r2SCAN+rVV10 run on Rb3TaO4 (space group P213) finished: calculated density = 4.90 g/cm3, E_compound − E_competing phases = 17 meV per atom, cohesion energy = 5.21 eV/atom
r2SCAN+rVV10 run on MgSc2Te2I4 (space group C2/m) finished: calculated density = 4.77 g/cm3, E_compound − E_competing phases = 16 meV per atom, cohesion energy = 3.69 eV/atom
r2SCAN+rVV10 run on Sb2O3 (space group Iba2) finished: calculated density = 5.94 g/cm3, E_compound − E_competing phases = 22 meV per atom, cohesion energy = 4.26 eV/atom; vs experiment: Sb2O3 (phase not stated): density = 5.76 g/cm³ (one of two listed values), cohesive energy = 4.0547 eV per atom (0 K)
r2SCAN run on AgAlCl4 (space group Pmn21) finished: calculated density = 2.96 g/cm3, E_compound − E_competing phases = 7 meV per atom, cohesion energy = 3.36 eV/atom